DFT results

| crystal | space group | functional | volume [Å³ per atom] |
|---|---|---|---|
| ScFe4Al8 | I4/mmm | r2SCAN | 14.2 |
| cubic AgBr6Cs2W | Fm-3m | r²SCAN+rVV10 | 31.6 |
| rhombohedral As2K4Rb | R-3m | r²SCAN+rVV10 | 35.9 |
| orthorhombic FeO8SbV2 | Immm | r²SCAN+U | 10.4 |